First-principles data

- gas-phase dissociation GaMe(nPr) → GaMe + nPr: ωB97M-V//ωB97X-D3(BJ) (remark: not checked against measurements) bond dissociation energy D_0 1.17 eV
- gaseous dichlorodioxotungsten (WO2Cl2), Cl atom (bonded to W; one of 2 alike), isolated molecule: HSE06 ΔSCF on r²SCAN+rVV10 geometries (remark: its lab check passed, but lacked some of these elements) Cl 2p3/2 CEBE (vs. vacuum, calibrated to one measured line) 206.92 eV, chemical shift ΔE$_b$ of the chlorine 2p3/2 binding energy relative to chlorine bonded to hydrogen in HCl vapour -0.47 eV